Calculations on Ru(CH3CH(CH2)CH3)Cl3* → Ru(CH3C(CH2)CH3)Cl3* + H* on the Al/Ru-terminated RuAl(110) surface with optB88-vdW//rev-vdW-DF2 (remark: the same calculation in rev-vdW-DF2 missed its lab check; close to its periodic image, so may depend on the cell's size) yield a forward activation barrier from the adsorbed reactant of 0.69 eV.
With r2SCAN+rVV10//rev-vdW-DF2, we obtain for C6H6* → CHCHCHCHCHCH* on the (100) facet of Rh (remark: the same calculation in rev-vdW-DF2 missed its lab check) a forward activation barrier from the adsorbed reactant of 1.61 eV and a transition-state energy referenced to the vapor-phase reactant of -1.75 eV.
With optB88-vdW//rev-vdW-DF2, we obtain for the reaction Al(CH3CH(CH2)CH3)(iPr-amd)* → Al(CH3CH(CH2)CH3)* + iPr-amd* on Al-terminated NiAl(100) (iPr-amd: N,N'-diisopropylacetamidinate) (remark: the same calculation in rev-vdW-DF2 missed its lab check; DFT didn't follow the whole path) a forward activation barrier from the adsorbed reactant of 0.98 eV.
With r2SCAN+rVV10//rev-vdW-DF2, we obtain for the decomposition of chemisorbed or physisorbed SiClI to surface-bound SiCl and I on Co/Si-terminated CoSi2(110) (remark: the same calculation in rev-vdW-DF2 missed its lab check) a forward activation barrier from the adsorbed reactant of 0.29 eV.
Calculations on CH2CH(ads) → C2H2(ads) + H(ads) on the Ir(100) surface with optB88-vdW//rev-vdW-DF2 (remark: the same calculation in rev-vdW-DF2 missed its lab check) yield a forward activation barrier from the adsorbed reactant of 0.27 eV.
With rev-vdW-DF2, we obtain for the reaction RuCl2* → RuCl* + Cl* on Ru/Si-terminated CsCl-type RuSi(110) precovered with 14.4 Si per nm² (0.97 nm² cell) (remark: this method missed its lab check on clean surfaces' barriers; the surface itself rearranges; an adsorbed state may be short-lived; the saddle has no imaginary mode on a rigid slab; a lower path, on which other bonds change too, may exist) a forward activation barrier from the adsorbed reactant of 0.47 eV.
With r2SCAN+rVV10//rev-vdW-DF2, we obtain for the reaction TiCpCl3* → TiCl3* + (Cp)* on Si/Ti-terminated C54-TiSi2(131) (axes a < b < c) (remark: the same calculation in rev-vdW-DF2 missed its lab check; it probably has a faster way to split; DFT didn't follow the whole path) a forward activation barrier from the adsorbed reactant of 1.20 eV and a transition-state energy referenced to the vapor-phase reactant of -1.71 eV.
Calculations on the reaction MoO2(acac)2* → MoO2(CH3C(O)CC(CH3)O)(acac)* + H* on Mo(110) precovered with 9.1 CO per nm² (1.75 nm² cell, acac: acetylacetonate) with rev-vdW-DF2 (remark: this method missed its lab check on clean surfaces' barriers) yield a forward activation barrier from the adsorbed reactant of 0.71 eV, a transition-state energy referenced to the vapor-phase reactant of -3.07 eV and a ΔETS relative to the clean surface (gas-phase reference for both) of 2.34 eV.
Calculations on the reaction Al(CH3CH(CH2)CH3)(iPr-amd)* → Al(CH3CH(CH2)CH3)* + iPr-amd* on Al/Cu-terminated η2-CuAl(001) (axes b < c < a) (iPr-amd: N,N'-diisopropylacetamidinate) with r2SCAN+rVV10//rev-vdW-DF2 (remark: the same calculation in rev-vdW-DF2 missed its lab check) yield a forward activation barrier from the adsorbed reactant of 1.09 eV.
With optB88-vdW//rev-vdW-DF2, we obtain for HCN(ads) → CH(ads) + N(ads) on tetragonal WSi2(112) (Si termination, Si precoverage 14.5 nm⁻²) (slab cell with a surface area of 1.24 nm²) (remark: the same calculation in rev-vdW-DF2 missed its lab check on clean surfaces' barriers; an adsorbed state may be short-lived; the surface itself rearranges; the search may have missed a lower arrangement of the layer) a forward activation barrier from the adsorbed reactant of 0.11 eV.
With RPBE//rev-vdW-DF2, we obtain for the reaction Ru(CH2CHCHCH2)(PhEt)* → Ru(CH2CHCHCH2)* + PhEt* on Ru(0001) precovered with 7.5 H per nm² (1.59 nm² cell, PhEt: ethylbenzene) (remark: a bond is so stretched that an adsorbate may be little more than its pieces) a forward activation barrier from the adsorbed reactant of 0.02 eV.
Calculations on SiH4(ad) → SiH3(ad) + H(ad) on Ni/Si-terminated NiSi(111) precovered with CO at 8.6 × 10¹⁴ cm⁻² (slab cell with a surface area of 1.16 nm²) with rev-vdW-DF2 (remark: this method missed its lab check on clean surfaces' barriers; the surface itself rearranges; the layer rearranges into a higher form than its reference, and a lower one may exist; the barrier may be too low, as DFT didn't follow the whole path) yield a forward activation barrier from the adsorbed reactant of 1.16 eV, a reverse Ea relative to isolated adsorbed products of 1.68 eV and a transition-state energy referenced to the vapor-phase reactant of 0.89 eV.
With rev-vdW-DF2, we obtain for the dissociation of adsorbed Si3H8 into adsorbed SiH3SiHSiH3 and H on the O-covered, Si-terminated Mo3Si(110) surface (17.0 O nm⁻²) (slab cell with a surface area of 1.35 nm²) (remark: this method missed its lab check on clean surfaces' barriers; the surface itself rearranges; the layer rearranges into a lower form than its reference; an adsorbed state may be short-lived; it may split as it lands; the layer has a lower arrangement that the search missed; the saddle has no imaginary mode on a rigid slab; counts from the reactant's rearranged layer; the top may be too high, as its layer is in a higher form than the reactant's; the search may have missed a lower arrangement of the layer; may include a further rebuilding of the surface) a forward activation barrier from the adsorbed reactant of 1.50 eV.
With optB88-vdW//rev-vdW-DF2, we obtain for the reaction Ir(PF3)* → Ir* + PF3* on Si-terminated IrSi(011) (axes b < a < c) precovered with 10.2 P per nm² (slab cell with a surface area of 1.57 nm²) (remark: the same calculation in rev-vdW-DF2 missed its lab check on clean surfaces' barriers) a forward activation barrier from the adsorbed reactant of 1.59 eV and a ΔETS relative to the clean surface (gas-phase reference for both) of -0.53 eV.
Calculations on the reaction cyclo[CH(CH3)CH2CH2CH2CH2]* → cyclo[C(CH3)CH2CH2CH2CH2]* + H* on Si-terminated ZrSi2(021) (axes c < a < b) with RPBE//rev-vdW-DF2 (remark: the reactant is unbound in this method, so this means little) yield a forward activation barrier from the adsorbed reactant of 1.32 eV.
With rev-vdW-DF2, we obtain for the reaction Al(Me-amd)* → Al* + Me-amd* on Al/Cu-terminated θ-CuAl2(101) (Me-amd: N,N'-dimethylacetamidinate) (remark: this method missed its lab check) a forward activation barrier from the adsorbed reactant of 0.53 eV.